| compound | space group | method | result |
|---|---|---|---|
| Ba2SiP4 | No. 122 | HSE | calculated energy band gap 1.5 eV |
| VSmNaO4 | No. 39 | a learned potential, on a structure that the potential relaxed and DFT didn't | volume after relaxation with a machine-learning interatomic potential instead of DFT 12.03 A^3/atom; MLIP formation energy (MLIP-relaxed structure, no DFT relaxation) -2.875 eV per atom; MLIP energy above competing phases (MLIP-relaxed structure, no DFT relaxation) 67 meV per atom |
| NbRhSr2O6 | No. 14 | r²SCAN | volume 12 A^3/atom |
| W2Br3Cl3 | P-62m | r2SCAN+U+rVV10 | magnetization M 0.0 Bohr magnetons per atom |